DFT results

rhombohedral Al4C3 by HSE06 with spin-orbit coupling where it matters, at 300 K → electron density-of-states effective mass (HSE06) 0.92 m0
BaSr4O5 (C2/m) by HSE06 with spin-orbit coupling where it matters, at 300 K → electron density-of-states effective mass (HSE06) 0.74 m0
orthorhombic Zn2AlO2N (#36) by HSE06 with spin-orbit coupling where it matters, at 300 K → electron density-of-states effective mass (HSE06) 0.29 m0
Sr3Ge2B6O16 (P-1) by HSE06 with spin-orbit coupling where it matters, at 300 K → electron density-of-states effective mass (HSE06) 0.59 m0
rhombohedral AgCSO3F3 (#148), carriers: electrons by HSE06 with spin-orbit coupling where it matters, at 300 K → electron density-of-states effective mass (HSE06) 1.80 m0
SmVO4 (I41/a) by HSE06 with spin-orbit coupling where it matters, at 300 K (remark: without spin-orbit coupling) → electron density-of-states effective mass (HSE06) 4.25 m0
monoclinic HfSnO4 (#13), carriers: electrons by HSE06 with spin-orbit coupling where it matters, at 300 K → electron density-of-states effective mass (HSE06) 0.48 m0
LaZn2PN4 (I-42m) by HSE06 with spin-orbit coupling where it matters, at 300 K → electron density-of-states effective mass (HSE06) 0.33 m0
monoclinic Nd2ZnPtO6 (#14) by HSE06 with spin-orbit coupling where it matters, at 300 K (remark: without spin-orbit coupling) → electron density-of-states effective mass (HSE06) 1.94 m0
orthorhombic CdTi2O5 (#63) by HSE06 with spin-orbit coupling where it matters, at 300 K → electron density-of-states effective mass (HSE06) 2.76 m0
thortveitite-type Mg2As2O7 (#12) by HSE06 with spin-orbit coupling where it matters, at 300 K → electron density-of-states effective mass (HSE06) 0.42 m0
tetragonal Ag2MgSiO4 (#82) by HSE06 with spin-orbit coupling where it matters, at 300 K → electron density-of-states effective mass (HSE06) 0.40 m0
orthorhombic MgGa2GeN4 (#31) by HSE06 with spin-orbit coupling where it matters, at 300 K → electron density-of-states effective mass (HSE06) 0.23 m0
tetragonal BaWO4 by HSE06 with spin-orbit coupling where it matters, at 300 K → electron density-of-states effective mass (HSE06) 3.75 m0
orthorhombic PbGaO(BO3) (#62) by HSE06 with spin-orbit coupling where it matters, at 300 K → electron density-of-states effective mass (HSE06) 3.00 m0
MgZrO3 (R-3) by HSE06 with spin-orbit coupling where it matters, at 300 K → electron density-of-states effective mass (HSE06) 13.03 m0